First-principles data

silica [P41212], α-cristobalite structure, in tension along [110], other stresses relaxed
functional: r2SCAN
remark: the structure may change to another form before the highest stress; past the peak, where the crystal may have given way; past the first instability in r2SCAN
volume change at 55% tensile strain: 14.7 %

bixbyite scandium oxide, Ta_i
functional: G0W0@r2SCAN + r2SCAN relaxation energies
remark: a lower state may be missing; spin-orbit coupling matters here, and is left out; less sure for a partly filled d or f shell; an unsure finite-size correction; the host's gap may be too narrow; not converged with the cell's size; not checked against measurements
(5+/4+) charge transition level above the VBM: 2.85 eV

fully OH-passivated Si(111) (one group on each first-layer atom), band of the bend of OH bonded to Si (5 modes per cell) at the reacting site before the step O-H* + MoO2Cl2 → O-MoO2Cl* + HCl, 1.2 nm² cell
functional: rev-vdW-DF2
remark: an idealized termination
intensity-weighted harmonic frequency ΣI_iω_i/ΣI_i: 914 1/cm

3C-SiC (F-43m) with S on 6.25% of the Si sites (3.0×10²¹ cm⁻³), periodic array of neutral dopants, at the undoped r2SCAN lattice, site symmetry 3m, no spin-orbit coupling
functional: TASK on r2SCAN geometries
remark: not checked against measurements; another form is close in energy, and other methods may prefer it
doping-induced shift of the lowest sublevel of the split valence band edge: -0.141 eV
weight of the lowest split VBM level in the spectral function: 62 %
doping-induced shift of the second-lowest sublevel of the split valence band edge: 0.076 eV
Bloch spectral weight of the second level of the split VBM in order of increasing energy: 20 %
shift on doping of the third-lowest level of the split valence band edge: 0.861 eV
spectral weight of the third-lowest level into which the valence band edge splits: 9 %

additional titanium atom in the amorphous Si4O5N2 matrix, charge +2, mean over cells' lowest sites
functional: r2SCAN
remark: this method missed its lab check; a learned potential made the glass; charge or spin leaves the guest in some cells
first-neighbour distance of the Ti atom: 1.98 angstrom

monoclinic zirconia [P21/c], Cr_Zr, charge -1, spin 3/2, about C1 symmetry, nucleus: Zr with 7 O at 2.05 to 2.27 Å, 3.12 Å from the atom with the most spin
functional: DD-PBE0 on HSE06 geometries
remark: hardly checked against measurements for such a metal; the isotropic part is numerically unsure by about 3 MHz; the isotropic part lacks core polarization
⁹¹Zr isotropic hyperfine coupling constant: -4.17 MHz

beta-gallium oxide, Ca_Ga–V_O center, charge +1, on the Ga site with 4 O at 1.84 to 1.87 Å, the O site with 3 Ga at 1.84 to 1.94 Å and the Ga site with 6 O at 1.94 to 2.07 Å, atom: Ca with 5 O at 2.15 to 2.40 Å, part of the defect
functional: r2SCAN
ground-state partial charge on calcium from Bader analysis: 1.58 e

fivefold-coordinated site on GaF3(01-12), reaction Ga* + F* + SiH4(g) → GaH* + SiH3F(g) at a top Ga atom (originally bonded to 5 F), 2.01 nm² cell
functional: RPBE//r2SCAN+rVV10
remark: not checked against measurements; a state may be metastable
reaction energy for uptake of the ligand: -0.12 eV

gallium zinc oxide (amorphous, 1 Ga per 1 Zn), O atom (bonded to 2 Ga and 1 Zn; 2.98 Å from the defect) at interstitial H (charge -1; as a hydroxyl; nearest metals Zn at 2.2 Å, Ga at 2.5 Å, Zn at 2.5 Å, Zn at 2.7 Å and Ga at 3.0 Å)
functional: r2SCAN
remark: not checked against measurements; a learned potential made the glass; metals trap two of the electrons; without the cell's charged background, about 0.2 eV higher per unit of positive charge; with the core hole its sign may differ
initial-state O 1s core-level binding energy shift relative to the O average in the defect-free film: -0.14 eV
O 1s binding energy shift in the initial-state approximation, relative to the same atom without the defect: -0.12 eV

amorphous-phase In2O3, O atom (bonded to 5 In; to 3 In without the defect; 3.09 Å from the defect) at interstitial H (charge -1; as a hydroxyl; nearest metals In at 2.4 Å, In at 2.5 Å, In at 2.7 Å, In at 2.9 Å and In at 2.9 Å)
functional: HSE06 on r2SCAN geometries
remark: such values missed their lab check; a learned potential made the glass; it may ionize in a larger cell; metals trap two of the electrons, and in HSE06 such forms are almost never as stable as charge +1; includes a lasting rearrangement of the glass
¹⁷O quadrupolar coupling constant C_Q: -1.51 MHz

the reactant complex of the gas-phase oxidative addition MoCp2 + N2H4 → Mo(NH2)2Cp2, triplet
functional: PBE0-D3(BJ)//ωB97X-D3(BJ)
remark: not checked against measurements
ΔH(298 K) relative to separated reactants: -15.3 kJ/mol

N on O's site near the interface of SiO2 on Si3N4, 0.3 Å into the amorphous Si3N4 from interface 2, at a site bonded to 2 Si
functional: HSE06
remark: one site in one model; this method missed its lab check
spacing of the (q/q−1) and (q+1/q) charge transition levels, U_eff = ε(q/q−1) − ε(q+1/q), at q = 0: 0.99 eV